DFT results

DFT (PBEsol) run on (11-20)-oriented hexagonal CaAuAs surface (P6_3mc, no. 186), 6.6 Å film finished: surface energy = 0.80 J m-2
HSE06 hybrid DFT run on (110)-oriented tetragonal V3Ru2 surface (P4/mmm, no. 123), 6.3 Å film (remark: doubtful: it includes the strain energy of another functional's geometry) finished: surface energy = 2.87 J m-2
HSE06 hybrid DFT run on (111)-oriented cubic Sc6Al2O surface (Fm-3m, no. 225), 15.2 Å film (remark: doubtful: it includes the strain energy of another functional's geometry) finished: surface energy = 1.33 J m-2
r2SCAN meta-GGA run on (11-20)-oriented trigonal Fe2Co3Pd3 surface (P3m1, no. 156), 6.6 Å film finished: surface energy = 1.97 J m-2
r2SCAN meta-GGA run on In4GaAs2Sb3 (I-4m2), (100) surface, 6.7 Å film finished: surface energy = 0.51 J m-2
DFT-LDA run on (100)-oriented monoclinic In5GaP6 surface (C2, no. 5), 18.5 Å film (remark: doubtful: it includes the strain energy of another functional's geometry) finished: surface energy = 0.81 J m-2
DFT (PBEsol) run on (100)-oriented orthorhombic Ba3Ge4 surface (Immm, no. 71), 6.4 Å film finished: surface energy = 0.58 J m-2
r2SCAN meta-GGA run on (001)-oriented monoclinic NiV2S4 surface (C2/m, no. 12), 10.4 Å film finished: surface energy = 1.61 J m-2